[rev-vdW-DF2] H2 adsorbed on Ru(0001) precovered with 2.9 tmm per nm², 1.02 nm² cell, tmm: trimethylenemethane (remark: this method missed its lab check on clean surfaces; an adsorbed state may be short-lived; it may split as it lands): weakening of adsorption relative to the clean surface (positive if weaker) = 0.25 eV
[rev-vdW-DF2] Co(tmeda)Cl adsorbed on Co/Si-terminated CoSi(100) precovered with 15.4 Si per nm², 1.56 nm² cell, tmeda: tetramethylethylenediamine (remark: this method missed its lab check on clean surfaces; the surface itself rearranges; an adsorbed state may be short-lived; the layer is metastable; it binds differently on the clean surface): weakening of adsorption relative to the clean surface (positive if weaker) = 0.33 eV
[optB88-vdW//rev-vdW-DF2] RuCp2 adsorbed on Al-terminated RuAl(100) precovered with 22.3 Ru per nm², 1.61 nm² cell (remark: the same calculation in rev-vdW-DF2 missed its lab check on clean surfaces; it may split as it lands; the search may have missed a lower arrangement of the layer; it binds differently on the clean surface): weakening of adsorption relative to the clean surface (positive if weaker) = -4.99 eV
[r2SCAN+rVV10//rev-vdW-DF2] Ni(Me-amd) adsorbed on Al/Ni-terminated NiAl(110) precovered with 4.9 CN per nm², 1.64 nm² cell, Me-amd: N,N'-dimethylacetamidinate (remark: the same calculation in rev-vdW-DF2 missed its lab check on clean surfaces; the clean surface's cell may differ in width; it binds differently on the clean surface): weakening of adsorption relative to the clean surface (positive if weaker) = -0.84 eV
[optB88-vdW//rev-vdW-DF2] Pt(MeCp)(CH3)3 adsorbed on Si-terminated PtSi(011) (axes b < a < c) precovered with 3.8 N(CH3)2 per nm², 1.58 nm² cell (remark: the same calculation in rev-vdW-DF2 missed its lab check on clean surfaces; it binds differently on the clean surface): weakening of adsorption relative to the clean surface (positive if weaker) = 0.40 eV
[r2SCAN+rVV10//rev-vdW-DF2] Al(N(CH3)2)3 adsorbed on Al/Rh-terminated RhAl(110) precovered with 12.4 F per nm², 1.77 nm² cell (remark: the same calculation in rev-vdW-DF2 missed its lab check on clean surfaces; the surface itself rearranges; the layer rearranges into a higher form than its reference, and a lower one may exist; an adsorbed state may be short-lived; the layer has a lower arrangement that the search missed; may include a further rebuilding of the surface; it binds differently on the clean surface): weakening of adsorption relative to the clean surface (positive if weaker) = -0.05 eV
[RPBE//rev-vdW-DF2] SiH3SiH2 adsorbed on Ni/Si-terminated NiSi(111) precovered with 1.9 (Cp) per nm², 1.54 nm² cell (remark: the same calculation in rev-vdW-DF2 missed its lab check on clean surfaces; the clean surface's cell may differ in width): weakening of adsorption relative to the clean surface (positive if weaker) = 0.00 eV
[RPBE//rev-vdW-DF2] CH3-precovered (7.5 nm⁻²), Al-terminated Al3Ta(110) with adsorbed Ta(CH3O)5, 1.86 nm² cell (remark: the same calculation in rev-vdW-DF2 missed its lab check on clean surfaces; an adsorbed state may be short-lived; it binds differently on the clean surface): weakening of adsorption relative to the clean surface (positive if weaker) = 1.86 eV
[RPBE//rev-vdW-DF2] NH2NH adsorbed on Rh(111) precovered with 1.9 acac per nm², 1.57 nm² cell, acac: acetylacetonate (remark: the same calculation in rev-vdW-DF2 missed its lab check on clean surfaces; the clean surface's cell may differ in width): weakening of adsorption relative to the clean surface (positive if weaker) = 0.12 eV
[rev-vdW-DF2] Mo(N(CH3)2)4 adsorbed on Mo(110) precovered with 11.4 H per nm², 1.75 nm² cell (remark: this method missed its lab check on clean surfaces; an adsorbed state may be short-lived): weakening of adsorption relative to the clean surface (positive if weaker) = 1.09 eV
[r2SCAN+rVV10//rev-vdW-DF2] NH2NH adsorbed on Ir(111) precovered with 1.2 (MeCp) per nm², 1.61 nm² cell (remark: the same calculation in rev-vdW-DF2 missed its lab check on clean surfaces; the clean surface's cell may differ in width): weakening of adsorption relative to the clean surface (positive if weaker) = 0.35 eV
[optB88-vdW//rev-vdW-DF2] CO2 on the Si-terminated tetragonal MoSi2(112) surface at an initial O coverage of 12.1 atoms/nm², 1.24 nm² cell (remark: the same calculation in rev-vdW-DF2 missed its lab check on clean surfaces; the surface itself rearranges; the layer has a lower arrangement that the search missed; may include a further rebuilding of the surface; it binds differently on the clean surface): weakening of adsorption relative to the clean surface (positive if weaker) = 0.44 eV
[optB88-vdW//rev-vdW-DF2] HI adsorbed on Al-terminated θ-CuAl2(001) precovered with 10.9 F per nm², 1.46 nm² cell (remark: the same calculation in rev-vdW-DF2 missed its lab check on clean surfaces; the surface itself rearranges; the layer rearranges into a lower form than its reference; an adsorbed state may be short-lived; the search may have missed a lower arrangement of the layer; may include a further rebuilding of the surface): weakening of adsorption relative to the clean surface (positive if weaker) = 0.35 eV
[RPBE//rev-vdW-DF2] N/CoSi2(111) (adatom, Si-terminated surface, preadsorbed SiCl at 5.4 nm⁻²), 1.12 nm² cell (remark: the same calculation in rev-vdW-DF2 missed its lab check on clean surfaces; the surface itself rearranges): weakening of adsorption relative to the clean surface (positive if weaker) = 0.25 eV